Simulation summary

Calculations on ordered Mg$_{0.4}$Cd$_{0.4}$Hg$_{0.2}$Te$_{0.6}$Se$_{0.4}$ (C2) with r2SCAN yield a m$_{e}$* of 0.14 mₑ.

Calculations on a 2D slab of MoO$_{2}$Br$_{2}$ (molybdenum dibromide dioxide) (Cc) (N = 2 layers) with rev-vdW-DF2 yield a m$_{e}$* of 0.66 mₑ.

With rVV10, we obtain for ordered W$_{0.5}$Mo$_{0.5}$O$_{3}$ (Pm) (remark: doubtful) a m$_{e}$* of 0.85 mₑ.

With PBEsol, we obtain for InGaAlP$_{3}$ (Cm) (remark: doubtful) a m$_{e}$* of 0.35 mₑ.